Calculations on a C dangling bond with threefold Si back-bonding near the nitrided SiO$_{2}$/4H-SiC interfaces on the polar c-plane faces (0.9 Å into the 4H-SiC from interface 2, the C face, (000-1), of 4H-SiC against nitrided SiO2, total charge 0, reaction: C-H + H′2 → C-H′ + HH′) with HISS + transition-state theory with a kT/h prefactor (remark: one path at one site in one model; the same calculation in HSE06 missed its lab check) yield a log10 of the ZPE-corrected forward rate constant in s⁻¹ at 125 °C of -20.0, a log10 of the ZPE-corrected forward rate constant in s⁻¹ at 400 °C of -6.3, a log10 of the ZPE-corrected reverse rate constant in s⁻¹ at 125 °C of -20.1 and a log10 of the ZPE-corrected reverse rate constant in s⁻¹ at 400 °C of -6.4. With r2SCAN + transition-state theory with a kT/h prefactor, we obtain for a Ga DB backed by three N atoms near the interface of SiO$_{2}$ with the polar faces of Al$_{0.25}$Ga$_{0.75}$N (0.6 Å into the Al0.25Ga0.75N from interface 1, the metal face, (0001), of Al0.25Ga0.75N against SiO2, total charge 0, reaction: among the atoms of Ga-H + H2O, a step that breaks Ga-H, Ga-O and O-H and forms Al-O, Ga-O and H-H) (remark: one path at one site in one model; a more direct path may be much lower; may include a change elsewhere in the stack; not checked against measurements) a log10 of the ZPE-corrected forward rate constant in s⁻¹ at 125 °C of -0.5, a log10 of the ZPE-corrected forward rate constant in s⁻¹ at 400 °C of 5.2, a log10 of the ZPE-corrected reverse rate constant in s⁻¹ at 125 °C of 10.1 and a log10 of the ZPE-corrected reverse rate constant in s⁻¹ at 400 °C of 11.5.